Calculated properties

* TiVGe2 (#25): GGA-PBEsol near-Fermi-level density of states (DOS, window half-width ≈ 0.4 eV) 0.711 states/eV per atom
* TaNbAl6 (#12): GGA-PBEsol near-Fermi-level density of states (DOS, window half-width ≈ 0.4 eV) 0.165 states/eV per atom
* L10 CuNi (#123): GGA-PBE (remark: doubtful) near-Fermi-level density of states (DOS, window half-width ≈ 0.4 eV) 1.157 states/eV per atom, spin polarisation near the Fermi level -16.94 %, maximum local spin moment 0.145 μ_B, alloy formation energy referenced to the Fm-3m phases of nickel and copper 49.35 meV per atom
* Nb3Sb (#131), neutral C interstitial (C_{i}), 32-atom supercell at -2.4% (001) epitaxial strain: r2SCAN+SOC near-Fermi-level density of states (DOS, window half-width ≈ 0.4 eV) 0.433 states/eV per atom
* Nb4AlC3 (P63/mmc), Zn substituting for Al, 16.7% Zn: GGA-PBE near-Fermi-level density of states (DOS, window half-width ≈ 0.4 eV) 0.263 states/eV per atom
* Ta2NbN3 (#174), substitutional Bi impurity at the Ta site (Bi_{Ta}) (3-fold site), 25% Bi-doped: GGA-PBE near-Fermi-level density of states (DOS, window half-width ≈ 0.4 eV) 0.251 states/eV per atom
* TaMo3S4Se4 (#156), substitutional As impurity at the Se site (As_{Se}) (site 2 of 4), 8.33% As-doped: rev-vdW-DF2 (remark: doubtful: the average over energy may be far from the value at the Fermi level itself, and can even change the other way) near-Fermi-level density of states (DOS, window half-width ≈ 0.4 eV) 0.319 states/eV per atom
* MgIn2 (#12), neutral Mg-site vacancy (V_{Mg}), 27-atom simulation cell: r2SCAN+rVV10 near-Fermi-level density of states (DOS, window half-width ≈ 0.4 eV) 0.409 states/eV per atom
* ZnTiIr2 (#225), substitutional W impurity at the Ti site (W_{Ti}), 25% W-doped: GGA-PBE (remark: doubtful) near-Fermi-level density of states (DOS, window half-width ≈ 0.4 eV) 0.588 states/eV per atom
* NaCl-type lanthanum monoantimonide, neutral H interstitial (H_{i}), 32-atom simulation cell: GGA-PBEsol near-Fermi-level density of states (DOS, window half-width ≈ 0.4 eV) 0.226 states/eV per atom
* Sn2GeSi (#156), substitutional Ga impurity at the Si site (Ga_{Si}) (next to 1 Si and 3 Sn), 25% Ga-doped: GGA-PBE near-Fermi-level density of states (DOS, window half-width ≈ 0.4 eV) 0.181 states/eV per atom
* HfTi3Si8 (#5), substitutional Ge impurity at the Si site (Ge_{Si}) (next to 2 Hf, 6 Si and 4 Ti), 1/24 substitution: r²SCAN near-Fermi-level density of states (DOS, window half-width ≈ 0.4 eV) 0.257 states/eV per atom